Computed values

We ran PBE0-D3(BJ) on gaseous TiI2 and found that its distance from the central Ti to the ligand I atom is 2.597 Å, its q_IAO of the central Ti is 0.94 e and its central-atom Ti charge from Bader charge analysis is 1.29 e.